Rb5GaSe4 in P21/m | GGA-PBE | density 3.43 g/cm³ | energy above competing phases 49 meV/atom | cohesive energy 2.72 eV/atom
RuIr2Zn in Cmcm | GGA-PBE | density 16.03 g/cm³ | energy above competing phases 221 meV/atom | cohesive energy 5.52 eV/atom | states at Fermi level 1.33 per eV per atom
IrPTe in P2<sub>1</sub>3, No. 198 | r²SCAN | density 10.45 g/cm³ | cohesive energy 4.84 eV/atom
RbNaP2O6 in P1 | r²SCAN | density 2.95 g/cm³ | cohesive energy 4.96 eV/atom
Cs<sub>2</sub>SiP<sub>2</sub> in Ibam, No. 72 | r²SCAN+rVV10 | density 3.66 g/cm³ | energy above competing phases -109 meV/atom | cohesive energy 3.34 eV/atom
EuLaNaF<sub>6</sub> in P3, No. 143 | r²SCAN | density 5.59 g/cm³ | energy above competing phases -20 meV/atom | cohesive energy 5.43 eV/atom
RhNaRb<sub>2</sub>F<sub>6</sub> in Fm-3m, No. 225 | GGA-PBE | density 4.21 g/cm³ | energy above competing phases -61 meV/atom | cohesive energy 3.91 eV/atom [lab value: density = 4.42 g/cm³ (elpasolite, powder)]
strontium diazide in I4<sub>1</sub>/amd, No. 141 | r²SCAN | density 2.60 g/cm³ | cohesive energy 4.48 eV/atom [lab value: Sr(N3)2 (Fddd): density = 2.73 g/cm³]
MnVF6 in R-3 | r²SCAN | density 3.55 g/cm³ | energy above competing phases -18 meV/atom | cohesive energy 4.73 eV/atom
EuLaRbF<sub>6</sub> in P-6, No. 174 | r²SCAN | density 5.74 g/cm³ | energy above competing phases 3 meV/atom | cohesive energy 5.38 eV/atom
Os2Si in I4/mmm | GGA-PBE | density 16.82 g/cm³ | energy above competing phases 169 meV/atom | cohesive energy 7.20 eV/atom | states at Fermi level 0.79 per eV per atom
chromium(III) vanadate in P2/c, No. 13 | r²SCAN+U | density 4.81 g/cm³ | energy above competing phases 46 meV/atom
CoMoP in Pnma, No. 62 | r²SCAN | density 8.61 g/cm³ | energy above competing phases -84 meV/atom | cohesive energy 5.14 eV/atom | states at Fermi level 0.36 per eV per atom
VRbF<sub>3</sub> in R-3m, No. 166 | r²SCAN+U | density 4.08 g/cm³ | energy above competing phases 48 meV/atom
Re<sub>2</sub>W<sub>3</sub>Si<sub>3</sub>C in P6<sub>3</sub>/mcm, No. 193 | r²SCAN | density 14.43 g/cm³ | cohesive energy 6.78 eV/atom | states at Fermi level 0.648 per eV per atom
Zr3V4Ge4 in I4/mmm | GGA-PBEsol | density 7.21 g/cm³ | states at Fermi level 0.42 per eV per atom
MnO in Cmc21 | r²SCAN+U | density 4.46 g/cm³ [lab value: MnO (Fm-3m): density = 5.45 g/cm³ (298 K)]
CuBS2 in C222 | GGA-PBEsol | density 4.17 g/cm³
CsNi3PbSn4 in P3m1 | r²SCAN | density 6.87 g/cm³ | energy above competing phases 60 meV/atom | cohesive energy 3.58 eV/atom | states at Fermi level 0.58 per eV per atom
GdMgCu in P-62m | r²SCAN | density 6.25 g/cm³ | cohesive energy 3.38 eV/atom | states at Fermi level 0.75 per eV per atom
ordered CsLiO<sub>2</sub>H in Immm, No. 71 | r²SCAN | density 3.27 g/cm³ | energy above competing phases 58 meV/atom | cohesive energy 3.48 eV/atom
lithium nickel dioxide in C2, No. 5 | r²SCAN+U | density 4.84 g/cm³ | energy above competing phases 7 meV/atom [lab value: LiNiO2 (R-3m): density = 4.78 g/cm³]
V<sub>4</sub>Ni<sub>2</sub>O<sub>13</sub> in C2/m, No. 12 | r²SCAN+U | density 3.35 g/cm³ | energy above competing phases 113 meV/atom
InTlSi<sub>2</sub>Se<sub>6</sub> in P1, No. 1 | r²SCAN+rVV10 | density 5.20 g/cm³ | energy above competing phases -18 meV/atom | cohesive energy 3.67 eV/atom